Task: estimate the HSE06 result for a Fe interstitial in wurtzite cadmium(II) sulfide (#186).
Answer: nearest-neighbor Fe-S distance (charge state +2) 2.29 Å and nearest-neighbor Fe-S distance (charge state +1) 2.27 Å

Task: estimate the HSE06 result for iron substituting for tungsten next to one hydrogen adatom in free-standing monolayer 2H-WS2 (remark: such sites, shapes and spins missed their lab check).
Answer: Fe–S bond length to the nearest neighbor (q = -1) 2.37 Å, Bader charge on Fe (q = -1) 1.13 e, H–S bond length to the nearest neighbor (q = -1) 1.35 Å, height of the H atom above the outermost atomic plane (q = -1) 1.10 Å, Bader charge on H (q = -1) 0.02 e and total spin moment, charge state -2 5 Bohr magnetons

Q: What does r2SCAN+rVV10 give for a Fe-for-Hf substitution in CdI2-type hafnium(IV) sulfide (remark: this charge state isn't settled)?
A: The nearest-neighbor Fe-S distance (charge state +1) is 2.35 Å, the Fe off-site displacement, q = +1 is 0.02 Å, the nearest-neighbor Fe-S distance (charge state 0) is 2.35 Å, the Fe off-site displacement, q = 0 is 0.01 Å, the nearest-neighbor Fe-S distance (charge state -1) is 2.48 Å and the Fe off-site displacement, q = -1 is 0.00 Å.

Task: estimate the HSE06 result for iron substituting for molybdenum next to one hydrogen adatom in free-standing monolayer 2H-MoS2 (remark: such sites, shapes and spins missed their lab check).
Answer: Fe–S bond length to the nearest neighbor (q = +2) 2.27 Å, Bader charge on Fe (q = +2) 0.93 e, H–S bond length to the nearest neighbor (q = +2) 1.35 Å, height of the H atom above the outermost atomic plane (q = +2) 1.20 Å, Bader charge on H (q = +2) 0.07 e and total spin moment, charge state +1 2 Bohr magnetons